Simulation summary

Crystal & Symmetry & Theory & Bulk modulus [GPa] \\
\hline
lanthanum aluminum germanide & No. 109 & r²SCAN & 76 \\
ScAu2In & Fm-3m & r²SCAN & 117 \\
Sc6Pd7Al16 & Fm-3m & r²SCAN & 123 \\
CaPbF4 & P4/mmm & r²SCAN & 82 \\